compound & space group & case & method & remark & result \\
\hline
amorphous InGaZnO4 (cooled at 270 K/ps) & - & O atom (bonded to 2 In, 1 Ga and 1 Zn; 3.77 Å from the defect) at an O vacancy (charge +2; the missing O was bonded to 1 In, 1 Ga and 1 Zn; nearest metals Ga at 1.7 Å, Zn at 2.4 Å, In at 2.9 Å, Zn at 3.1 Å and In at 3.6 Å) & LAK on r2SCAN geometries & such values missed their lab check; a learned potential made the glass; the structure isn't a minimum in HSE06 & quadrupole coupling C_Q of ¹⁷O 1.97 MHz \\
amorphous 2:2:1 indium-gallium-zinc oxide & - & O atom (of a hydroxyl; neighbours Ga at 1.86 Å (which has 4 O), Ga at 1.92 Å (6 O); H at 0.996 Å; 1.0 Å from the defect) at interstitial H (charge +1; as a hydroxyl; nearest metals Ga at 2.3 Å, Ga at 2.4 Å, Ga at 2.6 Å, Zn at 2.7 Å and In at 2.7 Å) & r2SCAN ΔSCF & a learned potential made the glass; without the cell's charged background, about 0.2 eV higher per unit of positive charge & core-level O 1s binding-energy shift (relative to its element's mean in the defect-free film) 1.72 eV \\
amorphous 1:2:1 indium-gallium-zinc oxide & - & O atom (bonded to 1 In, 2 Ga and 1 Zn; 3.17 Å from the defect) at interstitial H (charge -1; as a hydroxyl; nearest metals Zn at 2.3 Å, Ga at 2.4 Å, Zn at 2.9 Å, In at 2.9 Å and Ga at 3.0 Å) & r2SCAN meta-GGA & such values missed their lab check; a learned potential made the glass; metals trap two of the electrons, and in HSE06 such forms are almost never as stable as charge +1; includes a lasting rearrangement of the glass & quadrupole coupling C_Q of ¹⁷O -3.18 MHz; field-gradient asymmetry η 0.49 \\
a-Si3N4 with an areal density of 4.3 per nm² for NH2 and 4.3 per nm² for NH & - & bis(ethylcyclopentadienyl)ruthenium adsorbed on a full inhibitor layer of acetic acid (bound by AcOH + NH2* → C2H3O2* + NH3; 4.3 per nm²), 1.16 nm² cell & ωB97M-V//r2SCAN+rVV10 & not checked against measurements; one patch of a glass that a learned potential made; the slab has a lower form & molecular adsorption energy (negative if bound) -0.99 eV \\
cubic dysprosium(III) oxide & - & sulfur-on-oxygen substitution, with the pure elements as reservoirs & rev-vdW-DF2 with HSE06 band edges & the guest's 4f shell is frozen; not checked against measurements & formation energy with Fermi level in mid gap 4.04 eV; most stable charge with Fermi level in mid gap 0.00 e \\
acetic acid adsorbed on Si0.5Ge0.5(100)-(2×1), with one Cl on each dimer atom & - & coverage 0.82 per nm², intact & r2SCAN+rVV10 & one random arrangement of the alloy & shortest hydrogen bond (O-H···Cl, from the adsorbate's H to the acceptor) 2.49 Å; largest change in C-O bond length on adsorption -0.023 Å; largest change in C-H bond length on adsorption -0.007 Å; largest change in C-C bond length on adsorption -0.004 Å \\
H2_ads + I_ads -> HI_ads + H_ads on Mo3Si(110) (Si-terminated) & - & - & harmonic transition-state theory on RPBE//rev-vdW-DF2 & - & log10 of the forward rate constant in s⁻¹ (200 °C, per site at unit coverages) 1.0; log10 of the forward rate constant in s⁻¹ (300 °C, per site at unit coverages) 3.1; log10 of the forward rate constant in s⁻¹ (400 °C, per site at unit coverages) 4.7; log10 of the backward rate constant in s⁻¹ (300 °C, per site at unit coverages) 13.1 \\
monoanion [MoO(HO2)(O2)2(H2O)]⁻ in water solution & - & roughly pentagonal bipyramidal, singlet, ligand bound by 5 O, protonated at O; ligand, in any protonation state: peroxide & B3LYP-D4/C-PCM with no outer waters & - & highest harmonic wavenumber 3842 cm-1 \\
SiC (carborundum) & #186 & 4H polytype, in biaxial tension in (10-10), equal strains in the plane, free along its normal & r2SCAN meta-GGA & not checked against measurements; approximate; only a few wavevectors were tested & true stress at the first instability (an elastic one) 46.4 GPa; engineering biaxial strain at the first instability 15.8 % \\
In3AlAs4 & P-43m & interstitial Ti, an ordered alloy & r2SCAN+rVV10 & - & distance from the Ti atom to its nearest neighbour, As (charge +4) 2.49 Å; distance from the Ti atom to its nearest neighbour, As (charge +3) 2.54 Å; distance from the Ti atom to its nearest neighbour, As (charge +2) 2.56 Å; distance from the Ti atom to its nearest neighbour, Al (charge +1) 2.72 Å \\
amorphous In-Ga-Zn oxide (In:Ga:Zn = 1:1:2) & - & In atom (neighbours O at 2.11, 2.11, 2.11 and 2.17 Å; nearest metal Zn at 3.07 Å; 2.05 Å from the defect) with the most spin in its sphere at an O vacancy (charge +1; the missing O was bonded to 1 In, 1 Ga and 2 Zn; nearest metals Zn at 1.8 Å, In at 2.0 Å, Zn at 2.3 Å, Ga at 2.5 Å and Zn at 3.2 Å) & HSE06 on r2SCAN geometries & a learned potential made the glass; it may ionize in a larger cell; this form is never the stable one in HSE06 & net s spin on the atom (in its PAW sphere) 0.092 electrons; net p spin on the atom (in its PAW sphere) 0.041 electrons; net d spin on the atom (in its PAW sphere) 0.012 electrons \\
SiO2 on the {0001} faces of 4H-SiC (structural model 4) & - & Si atom (bonded to 4 C at 1.88 to 1.89 Å; 6.4 Å into the 4H-SiC from the interface at the C face (000-1) of 4H-SiC) in a stack & HSE06 hybrid DFT & one small model of the interface & intrinsic-atomic-orbital (IAO) charge of Si (ground state) 1.05 e \\
methylated amorphous SiO2 (a model of SiOCH), with 2.8 Si-CH3 and 1.4 OH per nm² & - & reaction O-H* + Ge2H6 → O-GeH2(GeH3)* + H2, 1.45 nm² cell, gas at 10 Pa & transition-state theory on HSE06-D3(BJ)//r2SCAN+rVV10 & r2SCAN+rVV10 missed its lab check on sticking probabilities; one patch of a glass that a learned potential made; the slab may have a lower form & Arrhenius activation energy of the reaction from the adsorbed state (250 °C) 1.93 eV; log10 of the rate constant of the reaction from the adsorbed state in s⁻¹ (250 °C) -6.7; log10 of the reverse rate constant in s⁻¹ (250 °C) -8.2; log10 of the reaction probability per collision (250 °C) -17.8 \\
rutile GeO2 & P42/mnm & vacancy of Ge next to interstitial H, charge -3, atom: Ge with 6 O at 1.76 to 2.00 Å, 2.7 Å from the defect & HSE06 ΔSCF on r2SCAN geometries & such values missed their lab check & core-level Ge 2p binding-energy shift (relative to the perfect crystal) -1.53 eV \\
HNMe2 adsorbed on bare rutile TiO2(110) & - & coverage 0.87 per nm², intact & HSE06-D3//r2SCAN+rVV10 & depends on the slab's thickness & adsorption energy (negative if bound) -1.80 eV \\
gas-phase reaction F2 → 2 F & - & - & a collision-limit estimate on ωB97M-V//PBE0-D3(BJ) with Lindemann falloff & not checked against measurements & log10 of an upper bound on the rate constant in s⁻¹ (300 °C, in 100 Pa of N2) -6.4 \\